First-principles data

According to r2SCAN meta-GGA, YPt3Si (yttrium platinum silicide) (I4mm, tetragonal) has a density of electronic states at εF of 0.44 per eV per atom.